According to r2SCAN+rVV10 with HSE06 band edges, tetragonal Li2CN2(101) with a cubic PbTe(100) overlayer (remark: this method missed its lab check) has a conduction offset (film less substrate) of -3.51 eV.
According to r2SCAN+rVV10 with HSE06 band edges, cubic PbS(111) with a rhombohedral Al2O3(0001) overlayer (remark: this method missed its lab check) has a conduction offset (film less substrate) of 3.89 eV.